DFT results

- erlichmanite (OsS2): DFT-r2SCAN computed least direct gap 0.43 eV
- NaSnP [P63mc]: DFT-HSE06 computed least direct gap 1.81 eV
- Pb2O3 [R-3, no. 148]: DFT-HSE06 computed least direct gap 3.07 eV
- Ca2PbZrO6 [R-3, no. 148]: DFT-HSE06 computed least direct gap 3.64 eV, computed band gap with spin-orbit coupling 3.54 eV
- KAgV2F12 [R-3, no. 148]: DFT-HSE06 computed least direct gap 3.16 eV
- BaGa2ZrO6 [P-1, no. 2]: DFT-HSE06 computed least direct gap 5.46 eV
- MgZnSiO4 [P4122, no. 91]: DFT-HSE06 computed least direct gap 5.82 eV, density 4.53 g/cm³, energy above competing phases 71 meV/atom
- NaSr4GaAs2Te3 [Cccm]: DFT-HSE06 computed least direct gap 1.76 eV, computed band gap with spin-orbit coupling 1.67 eV
- SrZrSe3 [Pnma, no. 62]: DFT-HSE06 computed least direct gap 0.82 eV, computed band gap with spin-orbit coupling 0.76 eV, density 5.29 g/cm³, energy above competing phases 25 meV/atom
- Ir2Mo3O12 [R-3c, no. 167]: r2SCAN+U computed least direct gap 1.73 eV
- FeMo3S4 [P-1]: DFT-HSE06 computed least direct gap 1.29 eV, computed band gap with spin-orbit coupling 1.23 eV
- Li3N [P63/m, no. 176]: DFT-HSE06 computed least direct gap 0.23 eV